We ran DFT-HSE06 on CaScAu2Ga2 (space group P-3m1) (at 2 GPa) and found that its volume per atom is 19.8 A^3/atom.